Simulation summary

When MoWO6 (space group P4mm) is calculated with DFT-LDA, the computed ε(lowest unoccupied) − ε(highest occupied) is 0.086 eV.
We ran MACE-MPA-0 (machine-learned potential) on ordered MgTe₀.₅Se₀.₅ (space group P-4m2) and found that its atomic volume is 30 Å³/atom.